{"compound": "Ta₂Fe₃Ga", "space_group": "P6₃/mmc", "system": "Hg on the Ga site, 1 in 6", "method": "r²SCAN", "ΔE_sub [eV]": 2.61}
{"compound": "beta-BeO", "system": "Br on the O site, 1 in 32", "method": "LDA", "remark": "doubtful: it includes the strain energy of another functional's geometry", "ΔE_sub [eV]": 11.51}